Computed values

Compound  Case  Functional  Remark  Shortest Si-Co bond distance [Å]  Maximum bond distance r_max(Si–Co) [Å]  Lower end of the Si–Si bond-length range [Å]  Longest Si–Si bond [Å]  Interatomic distance of the Si-C bond (substrate to adsorbate) [Å]
pristine CoSi2(111) terminated by a complete Si–Co–Si triple layer  surface Si atom (bonded to 3 Co and 3 Si, and to C of the adsorbate; 0.1 Å below the adsorbate-free surface's top heavy atom; one of 2 alike) beside intact adsorbed hexafluorobutadiene, adsorbed at a surface density of 0.91 × 10¹⁴ per cm²  r2SCAN+rVV10  at best metastable, as a reacted form is lower  2.29  2.31  2.54  2.58  1.99